Simulation summary

Q: What does r2SCAN meta-GGA give for Ta_Ti^0 in trigonal titanium tantalum silicide TiTaSi in P31m (27-atom cell)?
A: The mean outward shift of the defect site's first shell of neighbours is 0.014 Å and the largest shift of a host atom is 0.057 Å.

Q: What does rVV10 give for Va_W^0 (site 2 of 2) in trigonal vanadium tungsten tantalum sulfide VW2TaS8 in P3m1 (36-atom cell)?
A: The mean outward shift of the defect site's first shell of neighbours is 0.021 Å and the largest shift of a host atom is 0.334 Å.

Q: What does r2SCAN meta-GGA give for Vac_Pt^0 in rhombohedral Pt-Cu-Zn compound Pt2CuZn in R-3m (36-atom cell)?
A: The mean outward shift of the defect site's first shell of neighbours is -0.061 Å and the largest shift of a host atom is 0.097 Å.

Task: estimate the r2SCAN meta-GGA result for Vac_Na^0 (site 1 of 2) in triclinic sodium molybdenum oxide NaMoO2 in P-1 (32-atom cell).
Answer: mean outward shift of the defect site's first shell of neighbours 0.042 Å and largest shift of a host atom 0.181 Å

Q: What does r2SCAN meta-GGA give for a neutral Al-on-Ni antisite in Ni2Cu5Al in Pbam (32-atom cell)?
A: The mean outward shift of the defect site's first shell of neighbours is 0.031 Å and the largest shift of a host atom is 0.130 Å.

Q: What does r2SCAN meta-GGA give for Ge_C^0 (site 7 of 7) in rhombohedral C7 Ge1 Si6 Sn2 in R3m (48-atom cell)?
A: The mean outward shift of the defect site's first shell of neighbours is 0.307 Å and the largest shift of a host atom is 0.511 Å.

Q: What does r2SCAN meta-GGA give for Ag_Pt^0 (site 2 of 3) in tetragonal Pt-Ag-Zn compound Pt5AgZn4 in P4/mmm (40-atom cell)?
A: The mean outward shift of the defect site's first shell of neighbours is 0.040 Å and the largest shift of a host atom is 0.079 Å.

Q: What does r²SCAN+D3(BJ) give for Va_V^0 (next to 2 S and 4 Se) in orthorhombic Mo1 S3 Se1 V1 in Pmm2 (24-atom cell)?
A: The mean outward shift of the defect site's first shell of neighbours is 0.067 Å and the largest shift of a host atom is 0.118 Å.

Task: estimate the r2SCAN meta-GGA result for Vac_Si^0 (site 3 of 9) in trigonal Ge1 Si9 Sn2 in P3m1 (48-atom cell).
Answer: mean outward shift of the defect site's first shell of neighbours -0.501 Å and largest shift of a host atom 2.056 Å

Task: estimate the r2SCAN meta-GGA result for Vac_Ge^0 (site 3 of 3) in triclinic ordered Sn0.5Ge0.5 in P-1 (24-atom cell).
Answer: mean outward shift of the defect site's first shell of neighbours -0.185 Å and largest shift of a host atom 0.451 Å

Task: estimate the DFT (PBEsol) result for As_Ga^0 (site 3 of 6) in rhombohedral Al1 As6 Ga6 Sb1 in R3m (42-atom cell).
Answer: mean outward shift of the defect site's first shell of neighbours 0.124 Å and largest shift of a host atom 0.133 Å

Task: estimate the r2SCAN meta-GGA result for Vac_Pt^0 in tetragonal Ti-Pt compound TiPt in P4/mmm (32-atom cell).
Answer: mean outward shift of the defect site's first shell of neighbours -0.027 Å and largest shift of a host atom 0.174 Å

Q: What does r2SCAN meta-GGA give for Vac_Rh^0 in monoclinic Y-Rh-Zn compound Y6RhZn in C2/m (32-atom cell)?
A: The mean outward shift of the defect site's first shell of neighbours is 0.054 Å and the largest shift of a host atom is 0.056 Å.

Task: estimate the r2SCAN meta-GGA result for Na_K^0 in rhombohedral potassium sodium silver phosphide KNa2Ag3P2 in R-3m (32-atom cell).
Answer: mean outward shift of the defect site's first shell of neighbours -0.021 Å and largest shift of a host atom 0.044 Å

Task: estimate the r2SCAN meta-GGA result for Vac_Te^0 in rhombohedral La1 Sb1 Te1 Y1 in R3m (28-atom cell).
Answer: mean outward shift of the defect site's first shell of neighbours -0.015 Å and largest shift of a host atom 0.031 Å

Task: estimate the r2SCAN meta-GGA result for a neutral Cu-on-Si antisite in SrCuGaSi2 in I-4m2 (25-atom cell).
Answer: mean outward shift of the defect site's first shell of neighbours -0.012 Å and largest shift of a host atom 0.132 Å

Q: What does r2SCAN meta-GGA give for Vac_Hf^0 (15-fold site) in tetragonal Hf-Pt compound Hf5Pt3 in I4/mcm (32-atom cell)?
A: The mean outward shift of the defect site's first shell of neighbours is -0.029 Å and the largest shift of a host atom is 0.604 Å.

Q: What does r2SCAN meta-GGA give for Vac_Ru^0 (next to 2 Al and 6 Ti) in orthorhombic Ti-Ru-Rh-Al compound Ti2Ru3RhAl2 in Pmm2 (32-atom cell)?
A: The mean outward shift of the defect site's first shell of neighbours is -0.045 Å and the largest shift of a host atom is 0.059 Å.

Q: What does r2SCAN meta-GGA give for Ge_Rh^0 in tetragonal strontium palladium rhodium germanide SrPdRhGe2 in P4/nmm (30-atom cell)?
A: The mean outward shift of the defect site's first shell of neighbours is 0.087 Å and the largest shift of a host atom is 0.089 Å.

Task: estimate the r2SCAN meta-GGA result for Vac_In^0 in monoclinic ordered Mg2.5Zn0.5In in C2/m (32-atom cell).
Answer: mean outward shift of the defect site's first shell of neighbours -0.046 Å and largest shift of a host atom 0.101 Å

Task: estimate the r2SCAN meta-GGA result for Au_Pd^0 (4-fold site) in tetragonal lanthanum palladium gold phosphide La2Pd3AuP4 in P-4m2 (40-atom cell).
Answer: mean outward shift of the defect site's first shell of neighbours 0.043 Å and largest shift of a host atom 0.075 Å

Task: estimate the r²SCAN+D3(BJ) result for Vac_Mo^0 (site 3 of 3) in monoclinic Mo3 S6 Se2 Ti1 in Pm (24-atom cell) (remark: doubtful: the cell, or its vacuum, may be too small for this result).
Answer: mean outward shift of the defect site's first shell of neighbours 0.071 Å and largest shift of a host atom 0.550 Å

Q: What does r2SCAN meta-GGA give for Ag_Se^0 in tetragonal Ag1 Cu2 Sb1 Se4 in I-42m (32-atom cell)?
A: The mean outward shift of the defect site's first shell of neighbours is 0.285 Å and the largest shift of a host atom is 0.576 Å.

Task: estimate the r2SCAN meta-GGA result for a neutral Ga vacancy (next to 1 Ga and 3 N) in Ga3AlNP3 in R3m (32-atom cell).
Answer: mean outward shift of the defect site's first shell of neighbours 0.382 Å and largest shift of a host atom 0.461 Å

Q: What does r2SCAN meta-GGA give for Vac_Al^0 in tetragonal iron aluminum silicide Fe4AlSi3 in P4/mmm (32-atom cell)?
A: The mean outward shift of the defect site's first shell of neighbours is -0.026 Å and the largest shift of a host atom is 0.028 Å.

Q: What does r2SCAN meta-GGA give for Vac_Sr^0 in cubic francium strontium fluoride FrSrF3 in Pm-3m (35-atom cell)?
A: The mean outward shift of the defect site's first shell of neighbours is 0.131 Å and the largest shift of a host atom is 0.460 Å.

Task: estimate the r²SCAN+rVV10 result for Vac_Se^0 (site 2 of 7) in monoclinic Mo1 S1 Se7 W3 in Pm (24-atom cell).
Answer: mean outward shift of the defect site's first shell of neighbours -0.057 Å and largest shift of a host atom 0.069 Å

Q: What does r2SCAN meta-GGA give for Vac_Sc^0 in tetragonal Sc-Mn-Pt compound ScMnPt2 in P4/mmm (32-atom cell)?
A: The mean outward shift of the defect site's first shell of neighbours is -0.056 Å and the largest shift of a host atom is 0.169 Å.

Q: What does r2SCAN meta-GGA give for Vac_Si^0 (site 4 of 4) in monoclinic C8 Nb1 Si4 Zr3 in Pm (32-atom cell)?
A: The mean outward shift of the defect site's first shell of neighbours is 0.368 Å and the largest shift of a host atom is 0.963 Å.

Task: estimate the r2SCAN meta-GGA result for a neutral Mg vacancy in Mg2NiCu3 in R-3m (24-atom cell).
Answer: mean outward shift of the defect site's first shell of neighbours -0.018 Å and largest shift of a host atom 0.247 Å

Task: estimate the HSE06 hybrid DFT result for Zn_Cd^0 in tetragonal ordered Cd0.5Zn0.5Se in I-42d (32-atom cell).
Answer: mean outward shift of the defect site's first shell of neighbours -0.137 Å and largest shift of a host atom 0.139 Å

Q: What does r2SCAN meta-GGA give for Vac_Se^0 (site 1 of 2) in triclinic Cu2 S1 Se3 Si1 Zn1 in P1 (40-atom cell)?
A: The mean outward shift of the defect site's first shell of neighbours is -0.699 Å and the largest shift of a host atom is 1.232 Å.